Simulation summary

Q: What does TASK give for interstitial H near the interface of Si3N4 on the polar faces of GaN (3.7 Å into GaN, measured from its Ga-face (0001) junction with Si3N4 (interface 1), N coordination 1 at defect charge +1, Ga coordination 2 at defect charge -1) (remark: one site in one model; the H stays a proton, with its electrons on the stack's own atoms; its depth differs with its charge; the same calculation in HSE06 missed its lab check)?
A: The disproportionation energy U_eff for 2 D^q → D^(q+1) + D^(q−1), q = 0 is -1.15 eV.

Task: estimate the hybrid DFT (HSE06) result for interstitial carbon close to the interface of nitridated SiO2 on the polar faces of 4H-SiC (0.6 Å into the amorphous SiO2 from interface 2, the C face, (000-1), of 4H-SiC against nitrided SiO2, bonded to 1 C + 3 Si at charge +2, bonded to 1 C + 2 Si at charge -4) (remark: one site in one model; includes a wider rearrangement of the stack; its rebonding leaves an atom further out short of a bond; the defect moves or rebonds away from this site; this method missed its lab check).
Answer: disproportionation energy U_eff for 2 D^q → D^(q+1) + D^(q−1), q = -1 0.68 eV